Simulation summary

Compound & Case & Method & Remark & Result \\
\hline
CHCCHC adsorbed on Ir(111) already carrying 5.8 O adatoms per square nanometre & 1.03 nm² cell & rev-vdW-DF2 & this method missed its lab check on clean surfaces & formation energy (against CH4(g) and H2(g)) 5.29 eV; change in adsorption energy from the clean surface (positive if weaker) 1.03 eV \\
low-density a-InGaZnO4 model with ρ = 5.24 g·cm⁻³ & O atom (bonded to 2 In, 1 Ga and 1 Zn; 2.40 Å from the defect) at an O vacancy holding one H (charge +1; as H on metal; the missing O was bonded to 2 In, 1 Ga and 1 Zn; nearest metals Ga at 1.8 Å, Zn at 2.0 Å, In at 2.5 Å, In at 3.1 Å and In at 3.7 Å) & HSE06 on r2SCAN geometries & such values missed their lab check; a learned potential made the glass & quadrupole coupling C_Q of ¹⁷O 1.76 MHz \\
scandium vacancy on the Sc/Si-terminated (010) face of ScSi in the CrB structure & ideal cut, lowest-energy termination & r²SCAN & not checked against measurements; uses lower magnetic states in which it wasn't relaxed & Vineyard attempt frequency (along [001]) 25 THz; magnitude of the saddle's imaginary frequency (along [001]) 3.7 THz \\
O in place of N in the a-SiO2 stack between TiN(001) electrodes, with an added 1.7 O/nm² & in the electrode's outer plane at interface 1, at a site bonded to 5 Ti, 8.6×10¹³ per cm² & GGA-PBEsol & one site in one model; not checked against measurements & formation energy at the electrode's Fermi level (against O2 molecules and N2 molecules) -2.23 eV \\